{"compound": "amorphous Al2O3 surface with 7.2 fluorine atoms per square nanometer", "system": "etch step *AlF2 + HF(g) → *AlF2-F + H (on 1 O) (HF splitting its H-F bond), at a site with one Al that starts bonded to F at 1.65, F at 1.72, O at 1.79 and O at 1.82 Å, 1.11 nm² cell", "method": "r2SCAN+rVV10", "remark": "one patch of a glass that a learned potential made; one site of one small amorphous model; the surface is metastable, as it has a lower form", "new Al-F bond length in the product [Å]": 1.68}